Compound; Symmetry; Method; Density of states within about 0.4 eV of the Fermi level [states/eV per atom]
In3GaPSb3; Amm2; r²SCAN; 0.096